DFT results

DFT-r2SCAN gives Hf_Al–Al_i complex in Hf-Al compound HfAl (space group Cmcm) (most stable of the geometries considered) a relaxation volume in a 96-site supercell of 28.7 Å3.
DFT-HSE06 gives Zn on B's site in c-BN (in its lowest form at each charge) (remark: not checked against measurements) a charge-state -1 relaxation volume, Fermi level pinned to the valence band edge of 9.9 Å3, a V_rel (q = -1, EF = CBM) of 9.4 Å3, a slope of defect formation energy vs. (001) biaxial tensile strain, charge state -1, Fermi level at VBM of -391 meV/% and a strain sensitivity of the charged-state formation energy at the VBM, q = -1, uniaxial tensile stress along [110], signed per unit tensile strain of -197 meV/%.
DD-r2SCAN gives the tungsten–vacancy complex (W_{Hf}–v_{Hf}) in baddeleyite-type HfO₂ (ground-state structure at each charge state q) (remark: not checked against measurements) a charge-state -2 relaxation volume, Fermi level pinned to the valence band edge of 1.3 Å3, a V_rel (q = -2, EF = CBM) of -1.2 Å3, a slope of defect formation energy vs. (001) biaxial tensile strain, charge state -2, Fermi level at VBM of -77 meV/% and a strain sensitivity of the charged-state formation energy at the VBM, q = -2, uniaxial tensile stress along [100], signed per unit tensile strain of -109 meV/%.
DFT-PBEsol gives a substitutional molybdenum impurity at the scandium site (Mo_{Sc}) in L12 Al₃Sc (space group Pm-3m) (remark: not checked against measurements) an Ω_rel of -9.9 Å3, a biaxial strain coefficient of the formation energy, (001) plane, tensile strain positive of 89 meV/% and a formation energy change per unit tensile strain under [100] uniaxial stress of 36 meV/%.